We ran an optimally tuned hybrid with spin-orbit coupling on rhombohedral ZnZr(BO3)2 (space group R-3) and found that its computed band gap is 7.14 eV.